Calculated properties

r2SCAN meta-GGA gives Zr2Ir3PtSi4 in No. 115 a density of states within about 0.4 eV of the Fermi energy of 0.356 states/eV per atom.

r²SCAN+SOC predicts that Hg substituting for Ga in Hf2GaAs3 in P-4m2 (1 in 8) has a density of states within about 0.4 eV of the Fermi energy of 0.332 states/eV per atom.

r2SCAN meta-GGA predicts that a (100)-oriented surface of Mg3Pt7 in No. 12 (20.8 Å thin film) has a mean nearest-neighbor separation of 2.710 Å, a film thickness (nucleus to nucleus) of 19.42 Å and a min. internuclear distance of 2.632 Å.

SG4 predicts that a neutral Nb vacancy in TiNbMo2 in Fm-3m (32-atom cell, from the pure elements) (remark: doubtful: it includes the strain energy of another functional's geometry) has an energy of formation of 4.27 eV.